DFT results

compound	space group	theory	formation energy [eV per atom]
Hf2AlC	R3m	PET-OMAD-S (machine-learned potential)	-0.7